Calculated properties

Q: What does r2SCAN+rVV10 with HSE06 band edges give for As at the P position (As_P) in cubic InP (No. 216) (with the pure elements as reservoirs) (remark: not checked against measurements)?
A: The formation energy with Fermi level in mid gap is 0.02 eV and the most stable charge with Fermi level in mid gap is 0.00 e.

Task: estimate the r2SCAN with HSE06 band edges result for interstitial F (F_i) in zinc-blende GeSi (No. 216) (with the pure elements as reservoirs) (remark: a lower state may be missing; not checked against measurements).
Answer: formation energy with Fermi level in mid gap -1.99 eV and most stable charge with Fermi level in mid gap -1 e

Task: estimate the DFT-HSE06 result for interstitial Cl in Ge4Se3S (P-1) (an ordered alloy, with the pure elements as reservoirs) (remark: a lower state may be missing; not checked against measurements).
Answer: formation energy with Fermi level in mid gap 0.32 eV, most stable charge with Fermi level in mid gap -1 e, formation energy with Fermi level at valence band top (charge +1) -0.23 eV and formation energy with Fermi level at valence band top (charge -1) 1.05 eV

Task: estimate the r2SCAN with HSE06 band edges result for K on Si's site in GeSi3 (P-4m2) (an ordered alloy, on the 2g site with 2 Si + 2 Ge neighbours at a mean 2.38 Å, with the pure elements as reservoirs) (remark: not converged with the cell's size; not checked against measurements).
Answer: formation energy with Fermi level in mid gap 4.15 eV and most stable charge with Fermi level in mid gap 0.00 e

Task: estimate the DFT-HSE06 result for interstitial H (H_i) in ZnInGaO4 (No. 160) (with the pure elements as reservoirs) (remark: a lower state may be missing; not checked against measurements).
Answer: formation energy with Fermi level in mid gap -0.88 eV, most stable charge with Fermi level in mid gap 1 e and formation energy with Fermi level at valence band top (charge +1) -2.40 eV

Task: estimate the rev-vdW-DF2 with HSE06 band edges result for interstitial P (P_i) in InAl7N8 (No. 8) (an ordered alloy, with the pure elements as reservoirs) (remark: a lower state may be missing; not checked against measurements).
Answer: formation energy with Fermi level in mid gap 6.15 eV and most stable charge with Fermi level in mid gap 0.00 e

Q: What does r2SCAN with HSE06 band edges give for Zn at the Pb position (Zn_Pb) in Pb2ZrTiO6 (No. 160) (on the 3a site with 9 O neighbours at a mean 2.77 Å, with the pure elements as reservoirs) (remark: not checked against measurements)?
A: The formation energy with Fermi level in mid gap is 0.70 eV and the most stable charge with Fermi level in mid gap is 0.00 e.

Task: estimate the rev-vdW-DF2 with HSE06 band edges result for interstitial H (H_i) in zircon-type HfSiO4 (with the pure elements as reservoirs) (remark: a lower state may be missing; not checked against measurements).
Answer: formation energy with Fermi level in mid gap 1.05 eV and most stable charge with Fermi level in mid gap 1 e

Q: What does rev-vdW-DF2 with HSE06 band edges give for interstitial B (B_i) in In4AsP3 (No. 215) (an ordered alloy, with the pure elements as reservoirs) (remark: a lower state may be missing; not checked against measurements)?
A: The formation energy with Fermi level in mid gap is 3.11 eV and the most stable charge with Fermi level in mid gap is 1 e.

Task: estimate the rev-vdW-DF2 with HSE06 band edges result for interstitial Ti (Ti_i) in diamond cubic Si (with the pure elements as reservoirs) (remark: a lower state may be missing; not checked against measurements).
Answer: formation energy with Fermi level in mid gap 1.28 eV and most stable charge with Fermi level in mid gap 1 e

Task: estimate the DFT-HSE06 result for Br on N's site in wurtzite AlN (P63mc) (with the pure elements as reservoirs) (remark: not checked against measurements).
Answer: formation energy with Fermi level in mid gap 5.14 eV, most stable charge with Fermi level in mid gap 2 e and formation energy with Fermi level at valence band top (charge +2) -0.46 eV

Task: estimate the rev-vdW-DF2 with HSE06 band edges result for Nb at the Si position (Nb_Si) in 4H-SiC (on the 2a site with 4 C neighbours at a mean 1.88 Å, with the pure elements as reservoirs) (remark: not checked against measurements).
Answer: formation energy with Fermi level in mid gap 2.86 eV and most stable charge with Fermi level in mid gap 1 e

Q: What does rev-vdW-DF2 with HSE06 band edges give for Sn at the Zr position (Sn_Zr) in polar orthorhombic ZrO2 (with the pure elements as reservoirs) (remark: not checked against measurements)?
A: The formation energy with Fermi level in mid gap is 5.92 eV and the most stable charge with Fermi level in mid gap is 0.00 e.

Task: estimate the DFT-HSE06 result for interstitial Cu (Cu_i) in periclase (MgO) (with the pure elements as reservoirs) (remark: a lower state may be missing; not checked against measurements).
Answer: formation energy with Fermi level in mid gap 6.64 eV, most stable charge with Fermi level in mid gap 1 e, formation energy with Fermi level at valence band top (charge +2) 2.38 eV, formation energy with Fermi level at valence band top (charge +1) 3.37 eV and formation energy with Fermi level at valence band top (charge 0) 9.76 eV

Task: estimate the rev-vdW-DF2 with HSE06 band edges result for Mn at the Ga position (Mn_Ga) in beta-Ga2O3 (No. 12) (on the 4i site with 6 O neighbours at a mean 2.00 Å, with the pure elements as reservoirs) (remark: not checked against measurements).
Answer: formation energy with Fermi level in mid gap -0.20 eV and most stable charge with Fermi level in mid gap 1 e

Q: What does DFT-HSE06 give for Ni at the In position (Ni_In) in wurtzite InN (with the pure elements as reservoirs) (remark: an unsure finite-size correction; a hybrid suits this metal reservoir poorly; not checked against measurements)?
A: The formation energy with Fermi level in mid gap is 1.77 eV, the most stable charge with Fermi level in mid gap is 0.00 e, the formation energy with Fermi level at valence band top (charge +3) is 1.24 eV and the formation energy with Fermi level at valence band top (charge 0) is 1.77 eV.

Q: What does r2SCAN with HSE06 band edges give for Zr on La's site in hexagonal La2O3 (P-3m1) (with the pure elements as reservoirs) (remark: a lower state may be missing; not checked against measurements)?
A: The formation energy with Fermi level in mid gap is -0.19 eV and the most stable charge with Fermi level in mid gap is 1 e.

Task: estimate the r2SCAN with HSE06 band edges result for Y at the Zr position (Y_Zr) in HfZrO4 (No. 65) (with the pure elements as reservoirs) (remark: not checked against measurements).
Answer: formation energy with Fermi level in mid gap 0.70 eV and most stable charge with Fermi level in mid gap -1 e

Task: estimate the rev-vdW-DF2 with HSE06 band edges result for Na at the In position (Na_In) in bixbyite In2O3 (No. 206) (on the 24d site with 6 O neighbours at a mean 2.19 Å, with the pure elements as reservoirs) (remark: not checked against measurements).
Answer: formation energy with Fermi level in mid gap 3.78 eV and most stable charge with Fermi level in mid gap 0.00 e

Q: What does rev-vdW-DF2 with HSE06 band edges give for Ta on Y's site in cubic Y2O3 (Ia-3) (on the 24d site with 6 O neighbours at a mean 2.28 Å, with the pure elements as reservoirs) (remark: not checked against measurements)?
A: The formation energy with Fermi level in mid gap is 1.36 eV and the most stable charge with Fermi level in mid gap is 2 e.

Task: estimate the r2SCAN with HSE06 band edges result for interstitial Cu (Cu_i) in FeSi-type RuSi (with the pure elements as reservoirs) (remark: an unsure finite-size correction; a lower state may be missing; not checked against measurements).
Answer: formation energy with Fermi level in mid gap 3.49 eV and most stable charge with Fermi level in mid gap 1 e

Task: estimate the r2SCAN+rVV10 with HSE06 band edges result for Nb on In's site in zinc-blende InAs (F-43m) (with the pure elements as reservoirs) (remark: not checked against measurements).
Answer: formation energy with Fermi level in mid gap 1.18 eV and most stable charge with Fermi level in mid gap 1 e

Q: What does rev-vdW-DF2 with HSE06 band edges give for B at the As position (B_As) in In3AlAs4 (No. 215) (an ordered alloy, with the pure elements as reservoirs) (remark: not checked against measurements)?
A: The formation energy with Fermi level in mid gap is 2.93 eV and the most stable charge with Fermi level in mid gap is -2 e.

Q: What does rev-vdW-DF2 with HSE06 band edges give for Si at the Se position (Si_Se) in γ-InSe (on the 3a site with 3 In neighbours at a mean 2.65 Å, with the pure elements as reservoirs) (remark: not checked against measurements)?
A: The formation energy with Fermi level in mid gap is 3.01 eV and the most stable charge with Fermi level in mid gap is -1 e.

Q: What does DFT-HSE06 give for As on Se's site in zinc-blende ZnSe (F-43m) (with the pure elements as reservoirs) (remark: not checked against measurements)?
A: The formation energy with Fermi level in mid gap is 1.91 eV, the most stable charge with Fermi level in mid gap is -1 e, the formation energy with Fermi level at valence band top (charge 0) is 2.52 eV and the formation energy with Fermi level at valence band top (charge -1) is 3.12 eV.

Task: estimate the r2SCAN+rVV10 with HSE06 band edges result for C at the Se position (C_Se) in 2H-MoSe2 (with the pure elements as reservoirs) (remark: not checked against measurements).
Answer: formation energy with Fermi level in mid gap 3.36 eV and most stable charge with Fermi level in mid gap 0.00 e

Q: What does r2SCAN+rVV10 with HSE06 band edges give for S at the Se position (S_Se) in As2Se3 (No. 12) (on the 4i site with 3 As neighbours at a mean 2.64 Å, with the pure elements as reservoirs) (remark: not checked against measurements)?
A: The formation energy with Fermi level in mid gap is -0.02 eV and the most stable charge with Fermi level in mid gap is 0.00 e.

Q: What does r2SCAN+rVV10 with HSE06 band edges give for Zr on Mo's site in 3R-MoS2 (R3m) (with the pure elements as reservoirs) (remark: not checked against measurements)?
A: The formation energy with Fermi level in mid gap is -1.18 eV and the most stable charge with Fermi level in mid gap is -1 e.

Q: What does DFT-HSE06 give for La on B's site in zinc-blende BP (F-43m) (with the pure elements as reservoirs) (remark: not converged with the cell's size; a hybrid suits this metal reservoir poorly; not checked against measurements)?
A: The formation energy with Fermi level in mid gap is 6.76 eV, the most stable charge with Fermi level in mid gap is 0.00 e, the formation energy with Fermi level at valence band top (charge +1) is 6.21 eV and the formation energy with Fermi level at valence band top (charge 0) is 6.76 eV.

Q: What does r2SCAN+rVV10 with HSE06 band edges give for S at the Sb position (S_Sb) in zinc-blende GaSb (with the pure elements as reservoirs) (remark: an unsure finite-size correction; not checked against measurements)?
A: The formation energy with Fermi level in mid gap is 0.06 eV and the most stable charge with Fermi level in mid gap is 1 e.

Task: estimate the r2SCAN with HSE06 band edges result for Sr at the Al position (Sr_Al) in zinc-blende AlAs (No. 216) (with the pure elements as reservoirs) (remark: not converged with the cell's size; not checked against measurements).
Answer: formation energy with Fermi level in mid gap 1.31 eV and most stable charge with Fermi level in mid gap -1 e

Task: estimate the r2SCAN+rVV10 with HSE06 band edges result for Mg at the W position (Mg_W) in tungstenite (WS2) (No. 194) (with the pure elements as reservoirs) (remark: not checked against measurements).
Answer: formation energy with Fermi level in mid gap 2.68 eV and most stable charge with Fermi level in mid gap -1 e